First-principles data

Crystal  Space group  System  expt.  Method  Remark  Result
Si3CGe2(11-20) slab  P3m1  9.1 Å slab  -  PET-MAD-S 1.6 (machine-learned potential)  -  specific surface energy 0.72 J/m^2
indium gallium telluride (InGaTe2)  -  isolated sheet  -  PET-OMat-S+D3(BJ) (machine-learned potential)  -  E_form -0.22 eV per atom
monteponite (cadmium oxide)  -  -  formation enthalpy -258.2 kJ/mol, or -1.338 eV/atom (fcc, 298 K)  DFT-LDA  -  E_form -1.38 eV per atom
C40 tantalum disilicide  P6422  -  formation enthalpy -119.2 kJ/mol (298 K)  revPBE  doubtful: it includes the strain energy of another functional's geometry  E_form -0.45 eV per atom
GeSiO4(100) slab  Cmmm  6.1 Å slab  -  GGA-PBE  -  CBM depth below vacuum 5.07 eV
cadmium zinc tungsten oxide (CdZnW2O8)  P2  -  -  DFT-LDA  doubtful  directionally averaged hole effective mass (harmonic mean) 1.049 m_0
Sc4In2Al3GaN10  Cm  -  -  SevenNet-l3i5 (machine-learned potential)  -  bulk modulus B0 203 GPa
CdZnSSe  R3m  Ga substituting for Zn, 1 in 7  -  PET-OMAD-S+D3(BJ) (machine-learned potential)  -  substitution energy 0.73 eV
indium aluminum oxide (InAlO3)  C2/m  neutral indium antisite on the aluminum site (In_Al), calculated in a cell of 30 atoms  -  GGA-PBEsol  -  mean outward displacement of first-shell atoms from the defect site 0.224 angstrom; largest displacement of a host atom 0.285 angstrom
SiGe5N8  Pm  neutral nitrogen monovacancy (V_N) (site 4 of 8), 28-atom supercell, referenced to the pure elements  -  PET-OMat-S+D3(BJ) (machine-learned potential)  -  ΔEf 2.64 eV
Ag10P2S8ICl3  Cm  -  -  MACE-MPA-0 (machine-learned potential)  -  E_form -0.28 eV per atom
tungsten molybdenum nitride (WMo3N4)  P-6m2  substitutional boron on the nitrogen site (B_N) (next to 3 Mo and 3 W), site fraction 1/16  -  GGA-PBEsol  -  lattice constant a 2.846 angstrom; cell length c 11.35 angstrom; average of the 6 shortest interatomic distances from the doping site 2.181 angstrom; volumetric strain based on volume per atom 0.621 %